DFT results

compound & space group & method & result \\
\hline
NbFeRuPt & Pmmm & r2SCAN & mean Nb Bader volume 12.3 Å³; mean Fe Bader volume 11.0 Å³; mean Ru Bader volume 16.1 Å³; mean Pt Bader volume 18.9 Å³ \\
monoclinic BiMnO5P & P2_1/c, no. 14 & r²SCAN+U & main component V_zz of the EFG tensor at Bi -69.0 ×10²¹ V/m²; quadrupole asymmetry parameter for bismuth 0.50; magnitude of the Bi quadrupole coupling constant 704 MHz; Bi NQR frequency ν_NQR (highest line) 115 MHz; main component V_zz of the EFG tensor at Mn -2.76 ×10²¹ V/m²; quadrupole asymmetry parameter for manganese 0.93 \\
monoclinic TiZr2NaF11 & C2/m, no. 12 & r²SCAN+U & electron m* at 3° relative to the c axis 1.8 m_0; electron effective mass at 3° from the normal to the bc plane 8.6 m_0 \\
hexagonal Sn2Ni4SrBa & P-6m2, no. 187 & r2SCAN & ε′(633 nm) 1.2; ε_2 at 633 nm 11 \\
HfZr2Sn & P4/mmm & r2SCAN & elastic stiffness C11 134 GPa; elastic stiffness C12 90.3 GPa; elastic stiffness C13 99.3 GPa; elastic stiffness C33 138 GPa; elastic stiffness C44 80.3 GPa; elastic stiffness C66 77.9 GPa \\
HfCo6As4 & P-6m2 & r2SCAN & enthalpy of formation -0.26 eV per atom \\
EuAg4In8 & I4/mmm & r2SCAN & mean imaginary part of the interband dielectric function from 800 to 2500 nm 74 \\
monoclinic C18H10N4 & C2/c, no. 15 & r²SCAN+rVV10 & distance to the convex hull 322 meV atom⁻¹; cohesive energy 5.50 eV per atom; volumetric mass density 1.40 g cm⁻³ \\